Calculated properties

Sr2MgPd3Zn4 [P-4m2, no. 115] / DFT (r2SCAN) / shear modulus μ: 19.1 GPa / E-modulus: 52.4 GPa / negative ratio of transverse to axial strain: 0.37 / crystal density: 6.35 g/cc / hydrostatic bulk modulus: 65.8 GPa / AU: 1.1
CaY2S4 [Cmcm, no. 63] / DFT (r2SCAN) / shear modulus μ: 33.9 GPa / E-modulus: 87.4 GPa / negative ratio of transverse to axial strain: 0.29 / crystal density: 3.45 g/cc / hydrostatic bulk modulus: 68.5 GPa / AU: 0.62 [experimental value: CaY2S4 (Yb3S4 type, Pnma): density 3.48 g/cm³ (low-temperature modification, X-ray)]